Computed values

BaSr4Ca8 [C2/m, monoclinic], (1 0 0) surface plane, 6.3 Å thick by DFT (PBEsol) -> nearest-neighbor distance averaged over all atoms 3.698 Å, film thickness t from the outermost nuclear positions 7.430 Å, minimum interatomic distance 3.515 Å
ZnTiO3 (zinc metatitanate) [P-1, triclinic], (0 1 0) surface plane, 9.7 Å thick by r2SCAN meta-GGA -> electron affinity (EA) 3.65 eV
ordered MgGeSeS0.5Te1.5 [Cm, monoclinic] by r2SCAN meta-GGA -> ρ 4.848 g/cc, nearest-neighbor distance averaged over all atoms 2.610 Å, a 17.83 Å, b lattice parameter 4.139 Å, length of lattice vector c 7.154 Å, cell angle beta (conventional cell) 95.97 deg
CsCdTlCl6 [P312, trigonal], (11-20) surface plane, 10.2 Å thick by HISS -> calculated minimum direct band gap 3.992 eV
Li2SnS3 [C2/c, monoclinic], neutral S self-interstitial (S_i), 24-atom host supercell, chemical potentials taken from the elemental phases by r2SCAN meta-GGA -> ΔEf 1.26 eV
Zr2Si (dizirconium silicide) [P-62m, hexagonal], (10-10) surface plane, 12.7 Å thick by AM05 -> E_vac − EF 2.96 eV
BaAlAs2O8 [P-3m1, trigonal] by HISS+SOC -> near-Fermi-level density of states (DOS, window half-width ≈ 0.4 eV) 0.477 states/eV per atom
Mg4CuIn [C2/c, monoclinic], Sn on the Mg site (Sn_Mg) (13-fold site), 1 in every 16 substituted by r2SCAN meta-GGA -> ΔE_sub 0.26 eV
ordered CdS0.25Se0.75 [Pmn2_1, orthorhombic], As on the Se site (As_Se) (site 1 of 2), 1 in every 12 substituted by r²SCAN+D3(BJ) (remark: doubtful: it includes the strain energy of another functional's geometry) -> ΔE_sub 2.42 eV
Ti2NbRu6Al3 [P-3m1, trigonal], neutral Al-on-Ru antisite defect (Al_Ru) (next to 4 Al, 1 Nb and 3 Ti), periodic cell with 36 atoms by r²SCAN+SOC -> near-Fermi-level density of states (DOS, window half-width ≈ 0.4 eV) 0.447 states/eV per atom
ordered W0.2Mo0.8S1.6Se0.4 [Cm, monoclinic], Br on the S site (Br_S) (site 4 of 8), 1 in every 24 substituted by r2SCAN meta-GGA (remark: doubtful: it includes the strain energy of another functional's geometry) -> ΔE_sub 1.56 eV
Sb2AsS2 [C2/m, monoclinic] by HISS+SOC -> calculated max. energy gap near EF 0.783 eV, calculated HOMO-LUMO gap 0.783 eV